- Sr4MgFe2O6S2 (P-4m2, No. 115): r²SCAN mean on site force constant (Sr) 114 N/m, mean on site force constant (Mg) 105 N/m, mean on site force constant (Fe) 276 N/m, mean on site force constant (O) 152 N/m, mean on site force constant (S) 91 N/m